Simulation summary

Within r²SCAN+D3(BJ), the neutral Vac_Te defect (site 2 of 4) in VZr2HfTe8 (P2/m, no. 10) (supercell size: 24 atoms) is found to have a mean radial displacement of the defect's first coordination shell (positive outward) of 0.056 Å and a displacement d_max of the most displaced host atom of 0.154 Å.

Within HSE06, the neutral Ga_Al defect in ordered In0.125Ga0.625Al0.25N (C222, no. 21) (supercell size: 32 atoms) is found to have a mean radial displacement of the defect's first coordination shell (positive outward) of 0.051 Å and a displacement d_max of the most displaced host atom of 0.051 Å.

Within r2SCAN, the neutral V_Zr defect (site 2 of 2) in NbTi3Zr2N6 (Pmm2, no. 25) (supercell size: 48 atoms) is found to have a mean radial displacement of the defect's first coordination shell (positive outward) of 0.020 Å and a displacement d_max of the most displaced host atom of 0.148 Å.

The neutral V_Se defect (site 2 of 4) in ordered Cd0.8Zn0.2Se0.8Te0.2 (Cm, no. 8) (supercell size: 30 atoms) was studied in r2SCAN, where its mean radial displacement of the defect's first coordination shell (positive outward) equals -0.313 Å and its displacement d_max of the most displaced host atom equals 0.684 Å.

Within r2SCAN, a neutral Nb vacancy (site 2 of 2) in TiNb4WC4 (P-1) (30-atom cell) is found to have a mean radial displacement of the defect's first coordination shell (positive outward) of 0.011 Å and a displacement d_max of the most displaced host atom of 0.102 Å.

A neutral V-on-Mn antisite in TiV2Mn (Immm) (36-atom cell) was studied in r2SCAN, where its mean radial displacement of the defect's first coordination shell (positive outward) equals 0.043 Å and its displacement d_max of the most displaced host atom equals 0.065 Å.

Within r2SCAN, the neutral V_Al defect in AlGaNAs (P222_1, no. 17) (supercell size: 32 atoms) (remark: doubtful: the result may have an error that comes from the set-up or the analysis) is found to have a mean radial displacement of the defect's first coordination shell (positive outward) of 0.409 Å.

Neutral antisite vanadium on the niobium sublattice in Mo2VNb (Fm-3m, no. 225) (supercell size: 32 atoms) was studied in r2SCAN, where its mean radial displacement of the defect's first coordination shell (positive outward) equals -0.038 Å and its displacement d_max of the most displaced host atom equals 0.038 Å.